DFT results

## YPd$_2$Sn$_4$ (space group Pnma, #62)
r²SCAN results
shortest Pd–Sn distance: 2.71 Å
shortest Y–Sn distance: 3.17 Å